Computed values

Q: What does mBEEF give for V4 W1 Zr1 (F-43m)?
A: The density of states within about 0.4 eV of the Fermi level is 1.256 states/eV per atom.

Q: What does PBEsol give for Ba1 Pt2 Zn2 (I4/mmm)?
A: The density of states within about 0.4 eV of the Fermi level is 0.375 states/eV per atom.

Q: What does r²SCAN give for neutral interstitial Ge in Cu2 Ge3 Sr3 (Cmcm) (32-atom supercell)?
A: The density of states within about 0.4 eV of the Fermi level is 0.464 states/eV per atom.

Task: estimate the r²SCAN result for Ir incorporated on the Pt sublattice (next to 6 Pt and 6 Rh) in Pt7 Rh5 (C2/m) (1 of 21 replaced).
Answer: density of states within about 0.4 eV of the Fermi level 1.506 states/eV per atom

Q: What does TM give for Al3 Ti4 (Cmmm)?
A: The density of states within about 0.4 eV of the Fermi level is 0.674 states/eV per atom.

Q: What does HISS give for SrIn4Ga3 (P4/mmm)?
A: The density of states within about 0.4 eV of the Fermi level is 0.274 states/eV per atom.

Q: What does HSE12s give for AuIn2 (P31m)?
A: The density of states within about 0.4 eV of the Fermi level is 0.354 states/eV per atom.

Task: estimate the PBEsol result for C incorporated on the N sublattice (6-fold site) in Ba2 Fe2 Li1 N3 (C2/c) (1 of 12 replaced).
Answer: density of states within about 0.4 eV of the Fermi level 0.462 states/eV per atom, net spin moment of the cell 0.002 μB and largest spin moment on one atom 1.613 μB

Task: estimate the LDA result for Cu2CdSnBi2 (P-4m2) (remark: doubtful).
Answer: density of states within about 0.4 eV of the Fermi level 0.357 states/eV per atom

Task: estimate the optB88-vdW result for In substituting for Al (site 2 of 2) in NbPt12Al3 (P4/mmm) (1 in 6).
Answer: density of states within about 0.4 eV of the Fermi level 0.468 states/eV per atom

Task: estimate the rVV10 result for Ti incorporated on the In sublattice in Bi2Te3-type In2Te3 (R-3m) (1 of 14 replaced).
Answer: density of states within about 0.4 eV of the Fermi level 0.417 states/eV per atom

Task: estimate the r2SCAN+rVV10 result for a neutral Pt vacancy (4-fold site) in Ca2 Ge4 Ni1 Pt3 (P-4m2) (30-atom supercell).
Answer: density of states within about 0.4 eV of the Fermi level 0.460 states/eV per atom

Task: estimate the PBEsol result for N9 Ta17 V1 (Cm).
Answer: density of states within about 0.4 eV of the Fermi level 0.393 states/eV per atom

Q: What does MVS give for a neutral Si vacancy (site 3 of 7) in Ge1 Si7 Ta1 Ti7 (Pm) (32-atom supercell)?
A: The density of states within about 0.4 eV of the Fermi level is 0.602 states/eV per atom.

Task: estimate the LDA result for neutral interstitial Te in Sc2 Se1 Te1 (R-3m) (28-atom supercell).
Answer: density of states within about 0.4 eV of the Fermi level 0.612 states/eV per atom

Task: estimate the LDA result for Sc incorporated on the U sublattice in Al3 Ni2 U1 (Cmmm) (1 of 6 replaced).
Answer: density of states within about 0.4 eV of the Fermi level 1.132 states/eV per atom, spin polarisation near the Fermi level 8.50 %, net spin moment of the cell 1.562 μB and largest spin moment on one atom 1.520 μB

Task: estimate the r2SCAN+rVV10 result for Sn incorporated on the In sublattice in In2 Sc1 Zr9 (P4/mmm) (1 of 4 replaced).
Answer: density of states within about 0.4 eV of the Fermi level 1.063 states/eV per atom

Task: estimate the r²SCAN result for a Li substitutional in bct In (1 of 32 replaced).
Answer: density of states within about 0.4 eV of the Fermi level 0.409 states/eV per atom

Task: estimate the HSEsol result for a neutral Ag vacancy (site 6 of 7) in Ag12 Au1 Sn3 (Amm2) (32-atom supercell).
Answer: density of states within about 0.4 eV of the Fermi level 0.258 states/eV per atom

Q: What does PBEsol give for neutral interstitial Pt in Pt5 Zn4 Zr1 (P4/mmm) (40-atom supercell)?
A: The density of states within about 0.4 eV of the Fermi level is 0.353 states/eV per atom.

Q: What does BEEF-vdW give for Zn substituting for Co (13-fold site) in Ti5Co4Pd (P4/mmm) (1 in 16)?
A: The density of states within about 0.4 eV of the Fermi level is 1.085 states/eV per atom, the spin polarisation near the Fermi level is 19.63 % and the largest spin moment on one atom is 0.985 μB.

Q: What does r2SCAN+D3(BJ)-ATM give for a neutral Te vacancy in Ag3 Pd4 Te1 (I4/mmm) (32-atom supercell)?
A: The density of states within about 0.4 eV of the Fermi level is 0.350 states/eV per atom.

Task: estimate the SG4 result for Ag1 Ga1 Pt2 (P4/mmm).
Answer: density of states within about 0.4 eV of the Fermi level 0.262 states/eV per atom

Task: estimate the PBEsol result for Ge incorporated on the As sublattice (next to 4 Al) in Al3 As2 Ga1 N2 (P3m1) (1 of 8 replaced).
Answer: density of states within about 0.4 eV of the Fermi level 0.165 states/eV per atom

Q: What does r2SCAN+D3(BJ)-ATM give for Hf1 Pt4 Se10 (P-3m1)?
A: The density of states within about 0.4 eV of the Fermi level is 0.127 states/eV per atom.

Q: What does r2SCAN+SOC give for Br incorporated on the Se sublattice (site 2 of 2) in Ge1 La8 S3 Se4 (R-3m) (12.5% Br-doped)?
A: The density of states within about 0.4 eV of the Fermi level is 0.485 states/eV per atom.

Q: What does HSE06 give for C1 N1 Nb1 W1 (Cm)?
A: The density of states within about 0.4 eV of the Fermi level is 0.110 states/eV per atom.

Task: estimate the r2SCAN+SOC result for La incorporated on the Sr sublattice in Hg1 Pb1 Sr1 (Cmc2_1) (1 of 8 replaced).
Answer: density of states within about 0.4 eV of the Fermi level 0.332 states/eV per atom

Task: estimate the r²SCAN result for a neutral Ru vacancy (next to 1 Co, 5 Ru, 4 Ta and 4 Ti) in Co1 Ru3 Ta1 Ti3 (P4mm) (32-atom supercell).
Answer: density of states within about 0.4 eV of the Fermi level 0.443 states/eV per atom, spin polarisation near the Fermi level 31.28 %, net spin moment of the cell 6.178 μB and largest spin moment on one atom 1.619 μB

Q: What does PBEsol give for a neutral N vacancy (site 3 of 5) in C2 Hf3 N5 Nb4 (Cm) (42-atom supercell)?
A: The density of states within about 0.4 eV of the Fermi level is 0.346 states/eV per atom.

Q: What does OFR2 give for Si substituting for Al (next to 2 Al, 4 B and 8 Fe) in Fe4Al3B2 (P4/mmm) (1 in 12)?
A: The density of states within about 0.4 eV of the Fermi level is 0.410 states/eV per atom.

Q: What does HISS give for Au incorporated on the Ni sublattice (site 1 of 2) in Al4 Ni2 Pt1 Ru1 (P4/mmm) (1 of 8 replaced)?
A: The density of states within about 0.4 eV of the Fermi level is 0.252 states/eV per atom.